Nb diffusion along the coincidence interface of Ir(111) with Ti-terminated TiN(111), matched at 16:13 surface cells, rotated by 13.9°, TiN strained by 0.8% and 0.8% by PBEsol (remark: the same calculation in r2SCAN missed its lab check; an idealized interface) → relative stability of substitutional Nb (energy above the lowest-energy Nb state there) 0.00 eV